(NH2 + H)/Si(100)-(2×1) with one pair on every dimer and all pairs oriented alike along the row, band of the Si-H stretch of SiH bonded to three Si (2 modes per cell) at the reacting site after the step N-H* + MoO2Cl2 → N-MoO2Cl* + HCl, 1.2 nm² cell / PBEsol (remark: the product may have lower forms) / intensity-weighted centroid of the harmonic frequencies: 2091 cm-1
SiO2(101) (α-cristobalite, 4.9 single silanols/nm²), band of the torsion of NH2 bonded to Mo (one mode per cell) at the reacting site after the step O-MoCl4* + NH3 → O-MoCl3(NH2)* + HCl (earlier: MoCl5 binds at O-H and loses Cl as HCl), 1.6 nm² cell / PBEsol (remark: such values missed their lab check in r2SCAN+rVV10; the product may have lower forms) / harmonic vibrational wavenumber ν̃: 480 cm-1
β-Si3N4(0001) with 6.0 NH2 and 6.0 NH per nm², band of the N-H stretch of weakly hydrogen-bonded NH2 bonded to Si (one mode per cell) at the reacting site after the step N-HfCl3* + NH3 → N-HfCl2(NH2)* + HCl (earlier: HfCl4 binds at N-H and loses Cl as HCl), 1.5 nm² cell / r2SCAN+rVV10 (remark: such values missed their lab check in r2SCAN+rVV10; the product may have lower forms) / harmonic vibrational wavenumber ν̃: 3363 cm-1 / harmonic wavenumber after deuteration (H → D): 2445 cm-1
(0001)-oriented α-Al2O3 with a hydroxylated surface (15.3 bridging OH sites/nm²), band of the Al-O stretch of OH bonded to two Al (2 modes per cell) at the reacting site before the step O-H* + O-MoF5* → (O)2MoF4* + HF (earlier: MoF6 binds at O-H and loses F as HF), 1.4 nm² cell / rev-vdW-DF2 (remark: such values missed their lab check in r2SCAN+rVV10; less sure, as it couples to atoms that were held) / intensity-weighted centroid of the harmonic frequencies: 684 cm-1
4H-silicon carbide, silicon–hydrogen defect pair (Si(C)–H(i)), 4H polytype, charge +1, Cs symmetry, local vibrational mode: the highest of 3, mainly a stretch of Si-H / PBEsol at r2SCAN's lattice / ω_harm: 2036 cm-1
gaseous LuBr2⁻, singlet, anion of: lutetium dibromide / ωB97X-D3(BJ) / vibrational wavenumber in the harmonic approximation (mode 1 out of 4, lowest first): 17 cm-1 / vibrational wavenumber in the harmonic approximation (mode 2 out of 4, lowest first): 18 cm-1 / vibrational wavenumber in the harmonic approximation (mode 3 out of 4, lowest first): 170 cm-1 / vibrational wavenumber in the harmonic approximation (mode 4 out of 4, lowest first): 216 cm-1
(OH + H)/Ge(100)-(2×1) with one pair on every dimer and all pairs oriented alike along the row, gain peak (mostly the antisymmetric deformation of CH3 bonded to N) in the infrared difference spectrum (after less before, reacting groups only, field normal to the surface, 20 cm-1 line width) of the step O-H* + Hf(NMe2)4 → O-Hf(NMe2)3* + HNMe2, 1.3 nm² cell / r2SCAN+rVV10 (remark: the product may have lower forms) / harmonic vibrational wavenumber ν̃: 1486 cm-1
OH-covered monoclinic HfO2(-111) (2.3 terminal OH nm⁻², 2.3 bridging OH nm⁻²), band of the O-H stretch of hydrogen-bonded OH bonded to two Hf and Mo (one mode per cell) at the reacting site after the step Mo(CO)6 → Mo(CO)5* + CO, 1.3 nm² cell / PBEsol (remark: such values missed their lab check in r2SCAN+rVV10; the product may have lower forms) / harmonic vibrational wavenumber ν̃: 2151 cm-1
IGZO (InGaZnO4) (P2/m), nitrogen–silicon defect pair (N(O)–Si(Ga)), Ga and Zn ordered in rows, charge +1, C1 symmetry, local vibrational mode: the highest of 4, mainly a stretch of O-Si / HSE06 at r2SCAN's lattice (remark: its lab check passed, but had no case like this) / ω_harm: 897 cm-1
bixbyite indium oxide (Ia-3), fluorine–nitrogen defect pair (F(O)–N(O)), charge 0, C1 symmetry, local vibrational mode: the only one / HSE06 at r2SCAN's lattice (remark: its lab check passed, but had no case like this) / ω_harm: 678 cm-1
Ru(0001) with no preadsorbed species, band of the up-and-down vibration of H bonded to three Ru (mixed with the in-plane vibration of H bonded to three Ru; one mode per cell) at the reacting site before the step Me* + H* → CH4 (earlier: CH4 dissociates at a bond to H), 1.0 nm² cell / PBEsol (remark: such values missed their lab check in r2SCAN+rVV10) / harmonic vibrational wavenumber ν̃: 1154 cm-1
monoclinic zirconia (P21/c), carbon interstitial (C(i)), charge +2, C1 symmetry, local vibrational mode: the highest of 3 / PBEsol at r2SCAN's lattice (remark: its lab check passed, but had no case like this) / ω_harm: 1254 cm-1
AlN(0001) with 0.75 ML NH2 and 0.25 ML NH3 on the top-layer Al atoms, band of the wag of NH2 bonded to Al (mixed with the rock of NH2 bonded to Al; the 2nd highest in wavenumber of 3 such; 2 modes per cell), 1.0 nm² cell / rev-vdW-DF2 (remark: the slab has an unscreened polarization field) / intensity-weighted centroid of the harmonic frequencies: 699 cm-1
gaseous NiFCl⁻, doublet, anion of: chlorofluoronickel / ωB97X-D3(BJ) / vibrational wavenumber in the harmonic approximation (mode 1 out of 4, lowest first): 86 cm-1 / vibrational wavenumber in the harmonic approximation (mode 2 out of 4, lowest first): 122 cm-1 / vibrational wavenumber in the harmonic approximation (mode 3 out of 4, lowest first): 327 cm-1 / vibrational wavenumber in the harmonic approximation (mode 4 out of 4, lowest first): 546 cm-1